Q: What does ωB97M-V//ωB97X-D3(BJ) give for the gas-phase dissociation BMe3(NCMe)⁺ → BMe3 + MeCN⁺ (NCMe: acetonitrile) (remark: not checked against measurements)?
A: The dissociation energy at 0 K is 3.83 eV.

Q: What does ωB97M-V//ωB97X-D3(BJ) give for gas-phase fragmentation of the Pt(CO)2⁻ anion to Pt(CO)⁻ and neutral CO (remark: not checked against measurements)?
A: The dissociation energy at 0 K is 1.82 eV.

Task: estimate the ωB97M-V//ωB97X-D3(BJ) result for the gas-phase dissociation SnMe2(NMe2)⁺ → SnMe(NMe2)⁺ + CH3 (remark: not checked against measurements).
Answer: dissociation energy at 0 K 2.72 eV

Task: estimate the ωB97M-V//ωB97X-D3(BJ) result for the gas-phase dissociation BBr3(PMe3)⁺ → BBr3 + PMe3⁺ (remark: not checked against measurements).
Answer: dissociation energy at 0 K 0.47 eV

Q: What does ωB97M-V//ωB97X-D3(BJ) give for the gas-phase dissociation SiHBr2⁻ → SiBr2⁻ + H (remark: not checked against measurements)?
A: The dissociation energy at 0 K is 3.18 eV.

Task: estimate the ωB97M-V//ωB97X-D3(BJ) result for the gas-phase fragmentation of PbF3⁺ to F⁺ and neutral PbF2 (remark: not checked against measurements).
Answer: dissociation energy at 0 K 7.99 eV

Q: What does ωB97M-V//ωB97X-D3(BJ) give for the gas-phase dissociation MoCl2(NCMe)2⁻ → MoCl(NCMe)2⁻ (rearranged) + Cl (NCMe: acetonitrile) (remark: not checked against measurements; far from the other functionals; a ground state's spin is unsure; spin-contaminated; the ion is at best metastable)?
A: The dissociation energy at 0 K is 2.90 eV.

Task: estimate the ωB97M-V//ωB97X-D3(BJ) result for gas-phase fragmentation of the C2HF⁻ anion to F⁻ and neutral C2H (parent molecule: fluoroacetylene) (remark: not checked against measurements; the ion is at best metastable).
Answer: dissociation energy at 0 K 2.14 eV